Task: estimate the r²SCAN+rVV10 shifted to the HSE06 gap result for C$_{5}$H$_{10}$ (P2$_{1}$/c, #14).
Answer: photon energy at which the direct absorption coefficient reaches 1 μm⁻¹ 8.65 eV, calculated energy difference ΔE (absorption onset minus band gap) 0.46 eV, photon energy at which the direct absorption coefficient reaches 10 μm⁻¹ 9.05 eV, α$_{dir}$(589 nm) 0.00 per μm and ideal PCE at 0.5 μm absorber thickness (direct transitions only) 0.0 %

Q: What does r²SCAN shifted to the HSE06 gap give for Y$_{2}$CuS$_{2}$O$_{14}$Te$_{2}$ (P$\bar{1}$, #2)?
A: The photon energy at which the direct absorption coefficient reaches 1 μm⁻¹ is 4.69 eV, the calculated energy difference ΔE (absorption onset minus band gap) is 0.34 eV, the photon energy at which the direct absorption coefficient reaches 10 μm⁻¹ is 6.55 eV, the α$_{dir}$(589 nm) is 0.00 per μm and the ideal PCE at 0.5 μm absorber thickness (direct transitions only) is 0.0 %.

Task: estimate the r²SCAN shifted to the HSE06 gap result for InEr3Na4O8 (No. 166) (remark: 4f levels left out).
Answer: photon energy at which the direct absorption coefficient reaches 1 μm⁻¹ 4.60 eV, calculated energy difference ΔE (absorption onset minus band gap) 0.06 eV, photon energy at which the direct absorption coefficient reaches 10 μm⁻¹ 5.45 eV, α$_{dir}$(589 nm) 0.00 per μm and ideal PCE at 0.5 μm absorber thickness (direct transitions only) 0.0 %

Q: What does r²SCAN+U shifted to the HSE06 gap give for SrFeAlO4 (I-4)?
A: The photon energy at which the direct absorption coefficient reaches 1 μm⁻¹ is 4.35 eV, the calculated energy difference ΔE (absorption onset minus band gap) is 0.01 eV, the photon energy at which the direct absorption coefficient reaches 10 μm⁻¹ is 5.20 eV, the α$_{dir}$(589 nm) is 0.00 per μm and the ideal PCE at 0.5 μm absorber thickness (direct transitions only) is 0.0 %.